DFT results

When the O/Ru(0001) penetration TS (O coverage 10.5 nm⁻² (6 per cell), least strongly bound atom between its lowest-energy surface and subsurface (depth ≤ 2.15 Å) sites, others stay on the surface) is calculated with rev-vdW-DF2, the lower of the two O vibrational frequencies perpendicular to the path (host atoms fixed) is 354 1/cm and the O vibrational frequency (higher of two transverse modes, frozen lattice) is 576 1/cm.